crystal & space group & method & shear modulus μ [GPa] & modulus of elasticity [GPa] \\
\hline
Sc2TlS & R-3m & DFT (r2SCAN) & 45 & 113 \\
FeNbO4 & C2/m & r2SCAN+U & 61 & 165 \\
orthorhombic B2 Ga2 O7 Sr1 & Cmcm, No. 63 & DFT (r2SCAN) & 39 & 103 \\
monoclinic Mo1 O4 Rb2 & C2/m, No. 12 & r2SCAN+rVV10 & 10 & 28 \\